DFT results

We ran DFT (r2SCAN) on rhombohedral MoV2NbS6 (space group R3, no. 146) (ε_biax = +1.5% in the (0001) plane) (remark: doubtful: it relaxed to a cell whose proportions differ from the given one's by over 8%) and found that its DOS within ~0.2 eV of E_F is 0.692 states/eV per atom, its spin polarization P close to the Fermi level is 19.63 %, its largest local magnetic moment (spin contribution) is 1.911 μB, its E_strained − E_unstrained is 0.032 meV atom⁻¹ and its average in-plane stress (tensile positive) is -0.156 GPa. We ran DFT-PBEsol on WSiC2 (space group P63mc) and found that its DOS within ~0.2 eV of E_F is 0.462 states/eV per atom. When a sheet of MoSnS2Se2 is calculated with DFT (LDA), the DOS within ~0.2 eV of E_F is 0.361 states/eV per atom. When Li3Al2 (space group R-3m) is calculated with DFT-PBE, the DOS within ~0.2 eV of E_F is 0.197 states/eV per atom, the unscreened plasma energy averaged over polarisation directions is 5.263 eV, the intraband plasma frequency ω_p (E ∥ ab) is 5.379 eV, the c-axis Drude plasma frequency is 5.022 eV, the (ρλ)_avg over directions is 16.70 10⁻¹⁶ Ω m² and the basal-plane ρλ is 15.75 10⁻¹⁶ Ω m².